Computed values

* tetragonal RaEuCl₄ in P4/mmm: r2SCAN+rVV10 energy above the hull (EAH) 42 meV per atom, energy of cohesion 4.42 eV atom⁻¹, mass per unit volume 4.64 g/cm3, SOC-corrected formation energy -2.857 eV atom⁻¹
* K2IBr in R-3m: r2SCAN+rVV10 energy above the hull (EAH) 6 meV per atom, energy of cohesion 3.03 eV atom⁻¹, mass per unit volume 3.05 g/cm3, SOC-corrected formation energy -1.822 eV atom⁻¹
* cubic Sc₁₂Ni₆Pt in Im3̄: DFT (r2SCAN) Ni–Ni nearest-neighbor distance 2.35 angstrom, NN Sc–Ni separation 2.46 angstrom, NN Sc–Pt separation 3.08 angstrom
* Al(OH)2Cl·2H2O in C2/c: r2SCAN + SOC spin-splitting energy ΔE (VB) 0.00 meV, linear-in-k valence-band spin-splitting parameter 0.00 eV Å, conduction-band spin splitting Δ_c 0.00 meV, SOC-induced spin-splitting parameter α (conduction band) 0.00 eV Å
* orthorhombic CrF₃ in Pnma: r2SCAN+U NN Cr–F separation 1.91 angstrom
* triclinic Cs₂SiO₂(OH)₂ in P1̄: DFT (r2SCAN) number of 2p electrons per oxygen atom in filled states 5.2, mean energy of the filled oxygen 2p states measured from the valence band edge -2.27 eV
* Li5Si2As4 in C2/m: DFT (r2SCAN) wavelength of the reflectance dip 700 nm, dip reflectance 21 %
* orthorhombic La₃SbAs in Pnma: r2SCAN+rVV10 cell volume per atom 31.8 Å3/atom
* orthorhombic Fe₇Co in Immm: DFT (r2SCAN) bulk resistivity times mean free path along the axis where the product is largest 10.5 ×10⁻¹⁶ Ω m², transport spin polarization P_t 56 %
* trigonal SrSn(PO₄)₂ in P3̄: r2SCAN shifted to the HSE06 gap refractive index in the long-wavelength limit 1.67, high-frequency dielectric constant 2.80, real part of the complex refractive index at 589 nm 1.69, long-wavelength Δn 0.040, birefringence at 589 nm 0.043, Abbe number V_d 67
* rhombohedral Bi₂Se₂S in R3̄m: r2SCAN+rVV10 electric field gradient (EFG) V_zz at bismuth nuclei 0.55 ×10²¹ V/m², EFG asymmetry (Bi) 0.00, size of the Bi NMR quadrupolar coupling C_Q 5.66 MHz, highest Bi NQR frequency 0.943 MHz, electric field gradient (EFG) V_zz at selenium nuclei -2.19 ×10²¹ V/m², EFG asymmetry (Se) 0.00
* orthorhombic Mg₅Ag₆ in Immm: DFT (r2SCAN) mean Bader effective charge Q_B of Mg 1.53 e, mean Bader effective charge Q_B of Ag -1.28 e
* Zr10WSb5 in I422: DFT (r2SCAN) Im ε_inter at ħω = 3 eV 12, Im ε_inter at ħω = 5 eV 11
* monoclinic MgAu(SeO₃)₂ in C2/m: DFT (r2SCAN) E_f -1.06 eV atom⁻¹
* Mg7Ag3 in C2/m: DFT (r2SCAN) E_f -0.13 eV atom⁻¹
* tetragonal MoPt₆Cu in P4/mmm: DFT (r2SCAN) mean Bader effective charge Q_B of Mo 1.33 e, mean Bader effective charge Q_B of Pt -0.29 e, mean Bader effective charge Q_B of Cu 0.44 e